{"formula": "Rb5H3Cl2", "sg": "C2/m", "xc": "PET-OMAD-S+D3(BJ) (machine-learned potential)", "polycrystalline shear modulus in the Voigt-Reuss-Hill approximation [GPa]": 8.94, "Young's modulus (Voigt–Reuss–Hill average) [GPa]": 22.54, "Poisson's ratio νH in the Hill approximation": 0.260, "isotropic aggregate VP [km s⁻¹]": 3.040, "vt (polycrystal) [km s⁻¹]": 1.731, "θD from elastic constants [K]": 188.9}
{"formula": "Mg4Hg4SeSTe6", "sg": "Cm", "xc": "PET-OMat-S (machine-learned potential)", "polycrystalline shear modulus in the Voigt-Reuss-Hill approximation [GPa]": 12.75, "Young's modulus (Voigt–Reuss–Hill average) [GPa]": 34.18, "maximum zone-centre vibrational frequency of the computational cell [cm⁻¹]": 326.4, "alloy formation enthalpy from the P3m1 parent compounds Mg₂Hg₂STe₃ and Mg₂Hg₂SeTe₃ [meV atom⁻¹]": -0.242, "Poisson's ratio νH in the Hill approximation": 0.341, "isotropic aggregate VP [km s⁻¹]": 3.099}
{"formula": "FeCo2Pt5Ni2", "sg": "P2/m", "xc": "PET-OMat-S (machine-learned potential)", "polycrystalline shear modulus in the Voigt-Reuss-Hill approximation [GPa]": 101.3, "Young's modulus (Voigt–Reuss–Hill average) [GPa]": 255.7, "Poisson's ratio νH in the Hill approximation": 0.262, "isotropic aggregate VP [km s⁻¹]": 4.458, "vt (polycrystal) [km s⁻¹]": 2.532, "θD from elastic constants [K]": 353.6}
{"formula": "Rb2CaZn2S4", "sg": "C2/m", "xc": "SevenNet-0 (machine-learned potential)", "polycrystalline shear modulus in the Voigt-Reuss-Hill approximation [GPa]": 14.10, "Young's modulus (Voigt–Reuss–Hill average) [GPa]": 36.11, "maximum zone-centre vibrational frequency of the computational cell [cm⁻¹]": 282.7, "Poisson's ratio νH in the Hill approximation": 0.281, "isotropic aggregate VP [km s⁻¹]": 3.716, "vt (polycrystal) [km s⁻¹]": 2.051}
{"formula": "HfV5", "sg": "P2/m", "xc": "PET-OMAD-S (machine-learned potential)", "polycrystalline shear modulus in the Voigt-Reuss-Hill approximation [GPa]": 28.18, "Young's modulus (Voigt–Reuss–Hill average) [GPa]": 79.44, "Poisson's ratio νH in the Hill approximation": 0.410, "isotropic aggregate VP [km s⁻¹]": 4.681, "vt (polycrystal) [km s⁻¹]": 1.832, "θD from elastic constants [K]": 254.8}
{"formula": "intermetallic Mg₃Y₃AuCu₂", "sg": "P6̄2m", "xc": "PET-OMAD-S (machine-learned potential)", "polycrystalline shear modulus in the Voigt-Reuss-Hill approximation [GPa]": 20.98, "Young's modulus (Voigt–Reuss–Hill average) [GPa]": 56.65, "C11 [GPa]": 87.67, "C12 [GPa]": 48.55, "C13 [GPa]": 55.03, "C33 [GPa]": 74.91}
{"formula": "Cs2Sn2O3", "sg": "R-3m", "xc": "SevenNet-0 (machine-learned potential)", "polycrystalline shear modulus in the Voigt-Reuss-Hill approximation [GPa]": 11.93, "Young's modulus (Voigt–Reuss–Hill average) [GPa]": 29.16, "C11 [GPa]": 58.83, "C12 [GPa]": 15.01, "C13 [GPa]": 2.14, "C33 [GPa]": 22.88}
{"formula": "Zn₃Cd₂S₂Se₃", "sg": "Imm2", "xc": "PET-OMAD-S+D3(BJ) (machine-learned potential)", "polycrystalline shear modulus in the Voigt-Reuss-Hill approximation [GPa]": 21.97, "Young's modulus (Voigt–Reuss–Hill average) [GPa]": 59.46, "Poisson's ratio νH in the Hill approximation": 0.353, "isotropic aggregate VP [km s⁻¹]": 4.258, "vt (polycrystal) [km s⁻¹]": 2.029, "θD from elastic constants [K]": 240.8}
{"formula": "intermetallic CoAu₃Al₆", "sg": "P3m1", "xc": "MACE-MPA-0 (machine-learned potential)", "polycrystalline shear modulus in the Voigt-Reuss-Hill approximation [GPa]": 43.13, "Young's modulus (Voigt–Reuss–Hill average) [GPa]": 115.7, "C11 [GPa]": 185.7, "C12 [GPa]": 102.5, "C13 [GPa]": 85.04, "C33 [GPa]": 176.1}
{"formula": "intermetallic Ru₃Pd₃Al₂Ga₄", "sg": "C2/m", "xc": "PET-OMAD-S (machine-learned potential)", "polycrystalline shear modulus in the Voigt-Reuss-Hill approximation [GPa]": 77.59, "Young's modulus (Voigt–Reuss–Hill average) [GPa]": 203.0, "maximum zone-centre vibrational frequency of the computational cell [cm⁻¹]": 321.7, "alloy formation enthalpy from the P4/mmm parent compounds RuPdGa₂ and RuPdAl₂ [meV atom⁻¹]": -1.942, "Poisson's ratio νH in the Hill approximation": 0.308, "isotropic aggregate VP [km s⁻¹]": 5.379}
{"formula": "MgZn3S2Te2", "sg": "Pm", "xc": "PET-OMat-S (machine-learned potential)", "polycrystalline shear modulus in the Voigt-Reuss-Hill approximation [GPa]": 22.26, "Young's modulus (Voigt–Reuss–Hill average) [GPa]": 57.78, "Poisson's ratio νH in the Hill approximation": 0.298}
{"formula": "zirconium titanium telluride ZrTi₂Te₄", "sg": "C2/m", "xc": "PET-MAD-S 1.6 (machine-learned potential)", "polycrystalline shear modulus in the Voigt-Reuss-Hill approximation [GPa]": 30.66, "Young's modulus (Voigt–Reuss–Hill average) [GPa]": 76.88, "Poisson's ratio νH in the Hill approximation": 0.254, "isotropic aggregate VP [km s⁻¹]": 3.825, "vt (polycrystal) [km s⁻¹]": 2.198, "θD from elastic constants [K]": 245.1}